Relaxed structures from a DFT study of interstitial Be at the Ga core of the 30° Shockley partial in GaSb (F-43m)

They can include metastable forms and reference structures, such as a clean host or a free molecule. Learned potentials proposed many of the starting structures, and made any amorphous part.

The host after the guest has left (288 Ga and 288 Sb atoms), relaxed in r2SCAN:
576
Lattice="23.1983 -21.2788 1.0439 21.9976 21.2788 -0.9209 0 0 17.3492" pbc="T T T"
Sb 13.511 10.182 -0.387
Ga 16.038 11.055 -0.251
Ga 31.072 11.06 -0.309
Sb 18.6 6.638 -0.196
Sb 26.127 6.621 -0.158
Ga 21.111 7.512 -0.16
Ga 28.622 7.504 -0.218
Sb 21.082 10.167 -0.178
Sb 28.587 10.155 -0.225
Ga 23.588 11.047 -0.171
Sb 16.064 13.719 -0.226
Ga 26.088 14.588 -0.167
Sb 23.705 3.084 -0.069
Ga 18.668 3.985 -0.122
Ga 26.199 3.968 -0.094
Sb 23.588 13.703 -0.137
Ga 18.587 14.596 -0.147
Sb 26.116 17.244 -0.091
Sb 18.651 17.254 -0.061
Ga 21.174 18.154 -0.033
Sb 14.012 -0.481 0.15
Sb 21.338 -0.449 0.082
Ga 23.83 0.432 0.069
Ga 31.408 0.417 0.068
Ga 16.455 0.451 0.062
Ga 14.031 -3.144 0.303
Ga 29.052 -3.088 0.276
Sb 31.693 -7.494 0.435
Ga 11.604 -6.828 0.497
Ga 34.209 -6.546 0.54
Sb 11.622 -4.214 0.505
Sb 34.241 -3.862 0.453
Ga 34.692 0.658 0.483
Sb 9.074 -7.586 0.64
Ga 6.603 -3.129 0.768
Ga 36.817 -3.051 0.879
Sb 6.646 -0.451 0.929
Ga 4.21 0.482 1.039
Sb 44.59 -0.458 1.181
Ga 42.112 0.444 1.244
Sb 37.043 -0.421 1.277
Sb 4.562 3.123 1.298
Ga 7.118 3.99 1.37
Sb 7.175 6.652 1.476
Ga 37.302 4.062 1.554
Sb 37.354 6.697 1.628
Ga 9.711 7.502 1.691
Sb 12.355 3.046 1.83
Sb 34.879 3.091 1.766
Ga 32.359 7.561 1.808
Sb 32.338 10.201 1.836
Ga 12.25 11.099 1.755
Sb 14.806 6.637 1.863
Sb 29.884 6.633 1.942
Sb 17.306 10.176 1.932
Sb 10.362 -0.674 2
Ga 14.862 3.978 1.95
Ga 29.949 3.976 1.981
Sb 22.369 6.625 2.018
Ga 17.325 7.518 1.957
Ga 24.871 7.504 2.008
Sb 24.837 10.157 1.994
Ga 27.336 11.036 1.951
Ga 19.823 11.052 1.988
Sb 19.836 13.71 2.023
Sb 27.327 13.687 1.982
Ga 22.347 14.595 2.042
Sb 19.938 3.092 2.071
Sb 27.463 3.086 2.078
Ga 22.44 3.971 2.084
Sb 22.399 17.252 2.126
Ga 24.905 18.151 2.106
Sb 25.124 -0.456 2.237
Ga 20.09 0.443 2.248
Ga 27.613 0.431 2.203
Ga 22.763 -17.265 2.339
Sb 17.604 -0.449 2.291
Sb 32.806 -0.351 2.252
Ga 12.729 0.439 2.261
Sb 20.26 -18.166 2.367
Sb 22.829 -14.609 2.422
Ga 25.34 -13.722 2.436
Ga 22.826 -6.639 2.44
Sb 22.766 -3.986 2.375
Ga 17.749 -3.102 2.396
Ga 25.27 -3.107 2.382
Ga 17.846 -13.705 2.475
Sb 17.85 -11.056 2.511
Sb 25.366 -11.064 2.47
Ga 20.348 -10.173 2.467
Ga 27.881 -10.181 2.519
Sb 20.325 -7.521 2.454
Sb 27.878 -7.521 2.495
Ga 15.309 -6.661 2.533
Sb 15.268 -4.007 2.48
Sb 30.364 -3.963 2.477
Ga 32.863 -2.99 2.53
Ga 30.394 -6.624 2.574
Ga 10.332 -3.263 2.611
Sb 32.936 -11.096 2.686
Ga 12.845 -10.22 2.655
Sb 12.83 -7.579 2.69
Sb 35.469 -7.5 2.743
Ga 7.82 -6.713 2.824
Sb 7.836 -4.07 2.882
Ga 38.002 -6.654 2.977
Ga 8.106 0.454 2.988
Sb 38.056 -3.991 3.052
Ga 40.599 -3.12 3.158
Sb 3.051 -0.46 3.213
Ga 0.58 0.455 3.277
Sb 40.83 -0.458 3.389
Ga 38.359 0.475 3.418
Sb 8.428 3.069 3.525
Sb 38.524 3.136 3.694
Ga 36.109 7.546 3.822
Ga 10.994 3.886 3.922
Ga 33.629 4.06 3.899
Sb 10.99 6.576 3.893
Sb 33.608 6.701 3.96
Ga 13.51 7.502 4.006
Sb 13.511 10.181 3.952
Ga 31.086 11.059 4.021
Sb 18.594 6.63 4.142
Ga 28.628 7.513 4.113
Sb 28.594 10.165 4.109
Ga 16.035 11.061 4.088
Sb 16.055 13.728 4.115
Sb 16.147 3.091 4.163
Sb 31.184 3.107 4.17
Ga 18.661 3.975 4.218
Ga 26.2 3.972 4.234
Sb 26.134 6.625 4.175
Ga 21.106 7.508 4.178
Sb 21.083 10.165 4.158
Ga 23.59 11.048 4.165
Sb 23.6 13.706 4.198
Ga 18.579 14.599 4.192
Ga 26.104 14.593 4.168
Sb 26.154 17.253 4.243
Ga 31.34 0.449 4.294
Sb 23.709 3.086 4.263
Sb 18.636 17.258 4.28
Ga 21.156 18.151 4.308
Sb 21.381 -0.452 4.404
Sb 28.856 -0.453 4.407
Ga 16.288 0.446 4.429
Ga 23.865 0.435 4.388
Sb 23.996 -18.16 4.501
Ga 26.517 -17.26 4.52
Ga 21.503 -3.104 4.532
Sb 13.787 -0.476 4.543
Ga 19.025 -17.264 4.555
Sb 19.077 -14.607 4.63
Sb 26.59 -14.604 4.609
Ga 21.578 -13.72 4.598
Sb 21.595 -11.063 4.633
Ga 24.102 -10.18 4.634
Sb 24.086 -7.524 4.618
Ga 19.069 -6.647 4.624
Ga 26.598 -6.647 4.648
Sb 19.012 -3.994 4.562
Sb 26.546 -3.991 4.574
Ga 14.005 -3.125 4.643
Ga 29.058 -3.102 4.61
Ga 29.113 -13.725 4.678
Sb 29.149 -11.061 4.702
Ga 16.597 -10.188 4.692
Sb 16.576 -7.537 4.686
Sb 14.112 -11.097 4.786
Ga 31.674 -10.18 4.827
Sb 31.685 -7.504 4.772
Ga 11.542 -6.652 4.843
Sb 34.212 -3.897 4.768
Ga 34.207 -6.58 4.878
Sb 11.519 -3.982 4.857
Sb 9.067 -7.573 4.976
Ga 6.665 -3.143 5.099
Ga 36.768 -3.119 5.221
Sb 6.914 -0.477 5.206
Ga 4.414 0.453 5.331
Sb 44.502 -0.46 5.537
Sb 37.1 -0.465 5.584
Ga 42.024 0.451 5.601
Sb 4.591 3.111 5.625
Ga 7.133 3.982 5.689
Sb 7.186 6.646 5.801
Ga 37.366 4.069 5.911
Ga 34.831 0.7 6.008
Sb 37.354 6.706 5.982
Ga 9.718 7.5 6.022
Sb 34.855 3.285 6.118
Ga 12.25 11.096 6.094
Sb 12.318 3.027 6.187
Sb 14.794 6.62 6.206
Ga 32.359 7.551 6.152
Sb 32.339 10.193 6.171
Ga 14.843 3.954 6.295
Ga 29.923 3.992 6.327
Sb 29.876 6.642 6.281
Ga 17.316 7.507 6.294
Ga 24.873 7.502 6.342
Sb 17.304 10.168 6.265
Sb 24.837 10.155 6.33
Ga 19.821 11.047 6.322
Ga 27.335 11.03 6.289
Sb 27.322 13.681 6.325
Sb 19.944 3.091 6.405
Sb 27.447 3.086 6.415
Ga 22.444 3.971 6.419
Sb 22.372 6.624 6.352
Sb 19.84 13.706 6.352
Ga 22.351 14.594 6.373
Ga 24.915 18.157 6.429
Sb 32.578 -0.458 6.55
Ga 20.114 0.442 6.544
Sb 22.408 17.252 6.451
Sb 17.635 -0.455 6.561
Sb 25.098 -0.458 6.582
Ga 27.581 0.433 6.551
Sb 20.243 -18.164 6.71
Ga 22.752 -17.263 6.68
Sb 22.761 -3.989 6.716
Ga 17.75 -3.108 6.719
Ga 25.263 -3.11 6.721
Sb 22.82 -14.608 6.761
Ga 17.852 -13.705 6.817
Ga 25.331 -13.717 6.776
Sb 25.361 -11.061 6.808
Ga 20.346 -10.176 6.808
Sb 20.32 -7.523 6.797
Sb 27.875 -7.523 6.834
Ga 22.822 -6.643 6.781
Sb 15.27 -4.013 6.799
Sb 30.357 -3.975 6.825
Ga 12.566 0.423 6.762
Sb 17.848 -11.056 6.855
Ga 27.879 -10.183 6.86
Ga 15.314 -6.667 6.856
Ga 30.394 -6.639 6.917
Ga 32.892 -3.101 6.9
Sb 32.937 -11.098 7.023
Ga 12.845 -10.229 6.953
Sb 12.833 -7.588 6.952
Sb 35.465 -7.504 7.089
Ga 10.303 -3.26 7.136
Ga 7.815 -6.725 7.168
Ga 37.994 -6.648 7.322
Sb 7.814 -4.085 7.256
Sb 38.033 -3.98 7.417
Ga 40.58 -3.117 7.498
Sb 3.099 -0.451 7.47
Ga 0.622 0.456 7.547
Ga 7.94 0.481 7.491
Sb 10.29 -0.668 7.747
Sb 40.739 -0.449 7.752
Ga 38.244 0.486 7.885
Sb 8.392 3.092 7.881
Sb 38.507 3.141 8.078
Sb 10.98 6.584 8.235
Ga 36.102 7.569 8.178
Ga 10.974 3.898 8.271
Sb 33.605 6.701 8.313
Ga 13.505 7.503 8.345
Sb 13.512 10.18 8.29
Ga 33.598 4.058 8.354
Sb 28.588 10.155 8.449
Ga 16.037 11.056 8.421
Ga 31.075 11.054 8.351
Sb 16.063 13.722 8.445
Sb 16.166 3.088 8.498
Sb 31.152 3.119 8.511
Sb 18.602 6.636 8.477
Sb 26.126 6.621 8.514
Ga 21.112 7.511 8.513
Ga 28.62 7.505 8.461
Sb 21.083 10.165 8.494
Ga 23.589 11.045 8.502
Sb 23.59 13.701 8.535
Ga 18.588 14.597 8.521
Ga 26.09 14.586 8.506
Sb 23.703 3.083 8.603
Ga 18.669 3.983 8.552
Ga 26.196 3.968 8.581
Sb 26.119 17.242 8.581
Sb 18.651 17.255 8.602
Ga 21.174 18.155 8.634
Sb 28.844 -0.458 8.733
Ga 23.827 0.43 8.732
Ga 16.456 0.45 8.736
Ga 31.309 0.476 8.693
Sb 24.006 -18.161 8.827
Ga 26.527 -17.263 8.843
Sb 14.014 -0.482 8.824
Sb 21.335 -0.451 8.75
Ga 19.018 -17.268 8.902
Sb 26.594 -14.606 8.936
Ga 21.574 -13.724 8.94
Sb 18.998 -3.988 8.901
Sb 26.541 -3.992 8.912
Ga 21.491 -3.103 8.871
Sb 19.071 -14.611 8.976
Ga 29.121 -13.736 9.008
Sb 21.595 -11.067 8.972
Sb 29.151 -11.07 9.039
Ga 16.588 -10.184 9.033
Ga 24.101 -10.183 8.974
Sb 16.561 -7.532 9.027
Sb 24.086 -7.527 8.957
Ga 19.056 -6.642 8.964
Ga 26.596 -6.648 8.987
Ga 14.032 -3.145 8.977
Ga 29.052 -3.107 8.959
Sb 14.089 -11.062 9.127
Sb 31.683 -7.508 9.117
Sb 34.226 -3.897 9.15
Ga 31.675 -10.185 9.166
Ga 11.605 -6.83 9.17
Ga 34.205 -6.582 9.225
Sb 11.623 -4.216 9.179
Sb 9.075 -7.59 9.308
Ga 6.605 -3.128 9.44
Ga 36.775 -3.037 9.591
Sb 6.651 -0.451 9.598
Ga 4.218 0.483 9.704
Sb 44.575 -0.455 9.832
Ga 42.093 0.448 9.891
Sb 36.916 -0.386 10.039
Sb 4.565 3.123 9.971
Ga 7.12 3.99 10.045
Sb 7.176 6.651 10.151
Ga 37.306 4.059 10.29
Sb 37.347 6.696 10.327
Ga 9.712 7.501 10.367
Ga 12.252 11.094 10.433
Sb 12.357 3.046 10.505
Sb 34.821 3.228 10.516
Sb 14.807 6.636 10.539
Ga 32.345 7.578 10.49
Sb 32.332 10.213 10.505
Ga 14.863 3.977 10.625
Sb 29.877 6.636 10.624
Ga 17.326 7.515 10.629
Sb 17.308 10.173 10.602
Ga 27.337 11.036 10.627
Sb 10.363 -0.674 10.674
Sb 19.939 3.091 10.746
Ga 29.937 3.98 10.715
Sb 22.37 6.624 10.692
Ga 24.872 7.503 10.684
Sb 24.838 10.156 10.668
Ga 19.824 11.051 10.659
Sb 19.839 13.708 10.69
Sb 27.327 13.687 10.656
Ga 22.349 14.594 10.713
Sb 27.452 3.087 10.758
Ga 22.442 3.97 10.761
Sb 22.401 17.252 10.793
Ga 24.907 18.151 10.776
Sb 25.102 -0.457 10.907
Sb 32.507 -0.43 10.885
Ga 12.731 0.438 10.936
Ga 20.094 0.443 10.921
Ga 27.584 0.435 10.888
Sb 20.257 -18.167 11.044
Ga 22.762 -17.266 11.011
Sb 22.761 -3.989 11.049
Sb 17.606 -0.449 10.965
Sb 22.826 -14.611 11.096
Ga 25.338 -13.725 11.11
Sb 25.362 -11.067 11.145
Ga 20.344 -10.177 11.143
Sb 20.321 -7.524 11.129
Ga 22.822 -6.642 11.116
Ga 17.749 -3.103 11.07
Ga 25.263 -3.109 11.06
Ga 17.842 -13.707 11.161
Sb 17.846 -11.058 11.189
Ga 27.877 -10.187 11.195
Sb 27.869 -7.529 11.173
Ga 15.309 -6.661 11.207
Sb 15.268 -4.007 11.155
Sb 30.342 -3.98 11.171
Ga 32.851 -3.053 11.235
Ga 12.844 -10.221 11.333
Ga 30.385 -6.64 11.259
Ga 10.332 -3.263 11.285
Sb 32.936 -11.097 11.364
Sb 12.829 -7.579 11.364
Sb 35.472 -7.505 11.427
Ga 34.814 0.714 11.353
Ga 7.82 -6.713 11.492
Ga 38.006 -6.654 11.648
Sb 7.836 -4.07 11.554
Sb 38.063 -3.992 11.732
Ga 8.105 0.452 11.663
Ga 40.612 -3.127 11.827
Sb 3.057 -0.46 11.873
Ga 0.589 0.457 11.926
Sb 40.878 -0.471 12.049
Ga 38.407 0.395 12.143
Sb 8.428 3.068 12.2
Sb 38.531 3.085 12.394
Ga 36.104 7.557 12.52
Ga 10.995 3.885 12.597
Sb 10.99 6.575 12.569
Sb 13.513 10.179 12.629
Ga 33.623 4.165 12.691
Sb 33.583 6.775 12.657
Ga 13.511 7.5 12.681
Ga 31.08 11.071 12.693
Sb 16.148 3.091 12.838
Sb 18.595 6.631 12.817
Ga 28.627 7.513 12.8
Sb 21.082 10.166 12.832
Sb 28.592 10.166 12.787
Ga 23.59 11.049 12.84
Ga 16.038 11.054 12.758
Sb 16.062 13.717 12.782
Ga 26.103 14.595 12.842
Sb 23.709 3.086 12.942
Sb 31.206 3.081 12.858
Ga 18.663 3.975 12.893
Ga 26.202 3.97 12.925
Sb 26.133 6.624 12.853
Ga 21.107 7.509 12.853
Sb 23.598 13.707 12.872
Ga 18.585 14.59 12.862
Sb 18.648 17.246 12.948
Sb 26.151 17.255 12.917
Ga 21.164 18.149 12.976
Sb 21.38 -0.451 13.081
Sb 28.796 -0.452 13.096
Ga 16.291 0.447 13.104
Ga 23.862 0.436 13.07
Ga 31.277 0.398 13.084
Sb 23.999 -18.16 13.17
Ga 19.013 -17.271 13.231
Ga 26.519 -17.259 13.191
Sb 19.011 -3.992 13.237
Ga 21.502 -3.104 13.208
Sb 13.789 -0.474 13.218
Sb 19.077 -14.613 13.309
Sb 26.592 -14.603 13.282
Ga 21.577 -13.724 13.274
Sb 21.593 -11.066 13.309
Ga 24.099 -10.183 13.31
Sb 24.082 -7.527 13.294
Ga 19.069 -6.645 13.3
Ga 26.592 -6.649 13.326
Sb 26.536 -3.995 13.252
Ga 14.005 -3.124 13.317
Ga 29.041 -3.096 13.303
Ga 29.115 -13.723 13.352
Sb 29.152 -11.058 13.378
Ga 16.599 -10.181 13.37
Sb 16.576 -7.533 13.361
Sb 14.114 -11.088 13.466
Ga 31.677 -10.174 13.504
Sb 31.692 -7.497 13.453
Ga 11.541 -6.648 13.517
Sb 11.518 -3.979 13.531
Sb 34.239 -3.871 13.465
Sb 9.063 -7.564 13.647
Ga 34.213 -6.558 13.553
Ga 6.663 -3.145 13.773
Ga 36.816 -3.072 13.902
Sb 6.908 -0.477 13.88
Ga 34.892 0.709 13.88
Ga 4.407 0.453 14.003
Sb 44.544 -0.462 14.192
Ga 42.084 0.453 14.249
Sb 37.193 -0.457 14.341
Sb 4.59 3.111 14.299
Ga 7.132 3.982 14.363
Sb 7.186 6.647 14.476
Ga 37.338 4.048 14.589
Sb 37.36 6.69 14.661
Ga 9.718 7.502 14.697
Sb 34.863 3.211 14.793
Ga 32.334 7.6 14.841
Ga 12.25 11.104 14.767
Sb 12.317 3.027 14.862
Sb 14.795 6.62 14.882
Sb 17.304 10.169 14.94
Sb 32.329 10.229 14.851
Ga 14.843 3.953 14.97
Ga 29.954 3.968 15.018
Sb 22.372 6.625 15.029
Sb 29.877 6.629 14.96
Ga 17.316 7.508 14.969
Ga 24.873 7.503 15.02
Sb 24.836 10.156 15.006
Ga 19.822 11.047 14.998
Ga 27.334 11.033 14.966
Sb 19.839 13.706 15.03
Sb 27.32 13.683 15.001
Ga 22.35 14.595 15.048
Sb 19.944 3.093 15.082
Sb 27.461 3.087 15.099
Ga 22.444 3.972 15.097
Sb 22.406 17.253 15.128
Ga 24.913 18.158 15.105
Sb 17.637 -0.453 15.238
Sb 32.765 -0.342 15.205
Ga 20.116 0.444 15.223
Sb 25.09 -0.458 15.267
Ga 27.567 0.434 15.255
Sb 20.253 -18.162 15.379
Ga 22.757 -17.261 15.35
Sb 22.827 -14.605 15.434
Ga 25.336 -13.713 15.449
Sb 22.759 -3.989 15.392
Ga 17.752 -3.105 15.395
Ga 25.26 -3.109 15.4
Ga 12.564 0.422 15.436
Ga 17.848 -13.705 15.493
Sb 17.85 -11.055 15.529
Sb 25.367 -11.055 15.482
Ga 20.347 -10.175 15.483
Ga 27.884 -10.172 15.534
Sb 20.321 -7.522 15.472
Sb 27.885 -7.511 15.508
Ga 15.315 -6.662 15.531
Ga 22.821 -6.642 15.457
Sb 15.271 -4.009 15.474
Sb 30.382 -3.938 15.498
Ga 12.843 -10.218 15.629
Sb 12.833 -7.579 15.627
Ga 30.403 -6.605 15.59
Ga 32.902 -2.991 15.56
Sb 32.939 -11.096 15.698
Sb 35.469 -7.495 15.762
Ga 7.814 -6.725 15.846
Ga 10.302 -3.259 15.811
Sb 7.812 -4.085 15.932
Ga 38.007 -6.663 15.989
Sb 38.063 -4.007 16.073
Sb 3.098 -0.45 16.149
Ga 40.605 -3.129 16.168
Ga 0.62 0.457 16.23
Ga 7.933 0.479 16.168
Sb 10.286 -0.667 16.422
Sb 40.876 -0.473 16.407
Ga 38.419 0.422 16.555
Sb 8.389 3.091 16.556
Sb 38.533 3.103 16.729
Ga 36.101 7.583 16.839
Ga 10.972 3.897 16.946
Sb 10.979 6.583 16.909
Ga 33.661 4.09 17.032
Sb 33.606 6.725 16.963
Ga 13.504 7.504 17.018
Sb 16.165 3.088 17.174
Sb 31.217 3.086 17.181
Sb 28.886 -0.442 17.404
Sb 24.005 -18.159 17.502
Ga 26.526 -17.262 17.518
Ga 21.493 -3.1 17.547
Ga 19.019 -17.268 17.571
Sb 19.081 -14.611 17.645
Sb 26.596 -14.605 17.611
Ga 21.579 -13.722 17.613
Sb 21.599 -11.065 17.646
Ga 24.104 -10.18 17.648
Sb 24.09 -7.525 17.63
Ga 19.058 -6.638 17.639
Sb 18.999 -3.985 17.577
Sb 26.547 -3.989 17.583
Ga 29.122 -13.732 17.683
Sb 29.155 -11.064 17.712
Ga 16.592 -10.176 17.706
Sb 16.564 -7.526 17.701
Ga 26.6 -6.643 17.66
Sb 14.095 -11.051 17.798
Ga 31.677 -10.173 17.837
